compound	space group	system	method	mean density of states in a window of roughly ±0.4 eV centred on E_F [states/eV per atom]
TaNb2WCo8	P3m1	Zr substituting for Nb (next to 12 Co, 1 Nb and 3 W), 1 in 6	PBEsol	1.475